At the HSE06 hybrid DFT level, Hf₂W intermetallic [No. 139] shows a wavenumber of the lowest-lying optical phonon at the Brillouin zone centre (negative if imaginary) of 97.55 1/cm. At the HSE06 hybrid DFT level, AlPO₄ [No. 216] (fixed AlVO₄ cell) shows a wavenumber of the lowest-lying optical phonon at the Brillouin zone centre (negative if imaginary) of 191.2 1/cm. According to r2SCAN meta-GGA, the tantalum silicide Ta₂Si [No. 140] ((001)-plane biaxial strain: +3%) has a wavenumber of the lowest-lying optical phonon at the Brillouin zone centre (negative if imaginary) of 108.4 1/cm. At the r2SCAN meta-GGA level, the calcium thorium sulfide Ca₂ThS₄ [No. 65] (-3% uniaxial strain parallel to [001]) shows a wavenumber of the lowest-lying optical phonon at the Brillouin zone centre (negative if imaginary) of 62.60 1/cm, a ⟨ε_∞⟩ of 4.532 and a mean long-wavelength refractive index of 2.129. According to r2SCAN meta-GGA, Sc₂SbBi [No. 194] ((0001)-plane biaxial strain: +0.5%) has a wavenumber of the lowest-lying optical phonon at the Brillouin zone centre (negative if imaginary) of 57.35 1/cm. According to GFN1-xTB (tight binding), GaAl₂BP₄ [No. 160] has a wavenumber of the lowest-lying optical phonon at the Brillouin zone centre (negative if imaginary) of 65.50 1/cm. At the HSE06 hybrid DFT level, the strontium gallium phosphide SrGa₂P₂ [No. 166] shows a wavenumber of the lowest-lying optical phonon at the Brillouin zone centre (negative if imaginary) of 86.84 1/cm. At the DFT (PBEsol) level, the lanthanum ruthenium gallium antimonide La₂RuGaSb [No. 123] shows a wavenumber of the lowest-lying optical phonon at the Brillouin zone centre (negative if imaginary) of -63.46 1/cm. According to r2SCAN+D3(BJ), ZrSn2S4Se2 [P3m1] (at 3 GPa) has a wavenumber of the lowest-lying optical phonon at the Brillouin zone centre (negative if imaginary) of 30.98 1/cm. According to DFT (PBEsol), stannite Cu₂ZnSiTe₄ [No. 121] has a wavenumber of the lowest-lying optical phonon at the Brillouin zone centre (negative if imaginary) of 53.70 1/cm. At the DFT (PBEsol) level, CaGe₄O₉ [No. 5] ((010)-plane biaxial strain: -0.5%) shows a wavenumber of the lowest-lying optical phonon at the Brillouin zone centre (negative if imaginary) of 95.22 1/cm, a ⟨ε_∞⟩ of 3.587 and a mean long-wavelength refractive index of 1.894. According to DFT (PBEsol), Li₃NbS₃Te [No. 160] ((0001)-plane biaxial strain: -2%) has a wavenumber of the lowest-lying optical phonon at the Brillouin zone centre (negative if imaginary) of 55.74 1/cm, a ⟨ε_∞⟩ of 3.677, a mean long-wavelength refractive index of 1.918 and a double refraction (n_e − n_o) of 0.114. At the BEEF-vdW level, ZrRhPdAu intermetallic [No. 47] shows a wavenumber of the lowest-lying optical phonon at the Brillouin zone centre (negative if imaginary) of 109.8 1/cm. According to r2SCAN meta-GGA, Cs₃H₂F [No. 71] ((001)-plane biaxial strain: +0.75%) has a wavenumber of the lowest-lying optical phonon at the Brillouin zone centre (negative if imaginary) of 39.09 1/cm, a ⟨ε_∞⟩ of 2.669 and a mean long-wavelength refractive index of 1.634. According to HISS, TiTa₄ intermetallic [No. 166] ((0001)-plane biaxial strain: -1.2%) has a wavenumber of the lowest-lying optical phonon at the Brillouin zone centre (negative if imaginary) of 77.08 1/cm. According to r2SCAN meta-GGA, Cd₂Zn₄Se₃Te₃ [No. 156] has a wavenumber of the lowest-lying optical phonon at the Brillouin zone centre (negative if imaginary) of 22.92 1/cm, an average κ_L at room temperature of 3.969 W m-1 K-1, a κ_L perpendicular to c at room temperature of 4.461 W m-1 K-1 and an average lattice thermal conductivity of the isotopically pure crystal at room temperature of 4.048 W m-1 K-1.